At the PBEsol level, a sheet of PbSn3O4 (-1.2% uniaxial strain along a shortest lattice vector) (remark: doubtful) shows an ionization potential of 4.69 eV.
According to PBEsol, CaPbNb2O6 in Amm2 (-4.5% strain along [100], no Poisson relaxation) has a density of states within about 0.2 eV of the Fermi level of 0.314 states/eV per atom, an energy relative to the unstrained cell of 36.71 meV/atom and a uniaxial stress, positive in tension of -22.20 GPa.